Crystal & Space group & System & Functional & Calculated band gap [eV] & experiment \\
\hline
Cl$_{3}$Sb & P$\bar{3}$1m, no. 162 & - & DFT-HSE06 & 3.23 & - \\
Mo3Si5Ge & C2 & - & HSE12 & 0.67 & - \\
C6F4I2 & P21/c & - & DD-r2SCANH & 5.47 & - \\
Au$_{8}$Zr & I4/mmm, no. 139 & - & DFT-HSE06 & 0.00 & - \\
Mg2HgZnS4 & Cm & -3% biaxial strain in the (010) plane & DFT-HSE06 & 2.52 & - \\
AgCuSe$_{4}$Y$_{2}$ & Pm, no. 6 & - & mBJ & 1.68 & - \\
AuO$_{2}$Sb & R$\bar{3}$m, no. 166 & - & DFT-HSE06 & 0.81 & - \\
HfV4Mo & Cmmm & - & HISS & 0.00 & - \\
B$_{2}$Co$_{2}$Mg & I4/mmm, no. 139 & - & HSE12s & 0.00 & - \\
Ag$_{8}$Ti & I4/mmm, no. 139 & - & HSE12 & 0.00 & - \\
F$_{3}$P & Ama2, no. 40 & 8 GPa & evGW0@PBEsol & 9.62 & - \\
ordered Sn$_{1.25}$Ge$_{0.75}$Pb & P3m1, no. 156 & - & DFT-PBEsol & 0.00 & - \\
Ga$_{2}$InNSb$_{2}$ & Cm, no. 8 & - & DFT-HSE06 & 0.00 & - \\
Se$_{3}$Zr & P2$_{1}$/m, no. 11 & +2% equibiaxial strain in (001) & HSE03 & 1.08 & unstrained Se3Zr (Se3Zr type, P21/m): optical gap 1.25 eV \\
AgH4C2N3Se2 & P21/c & - & GW (G0W0 from PBEsol) & 3.28 & - \\
GeH$_{4}$ & P2$_{1}$2$_{1}$2$_{1}$, no. 19 & - & DFT (LDA) & 4.77 & - \\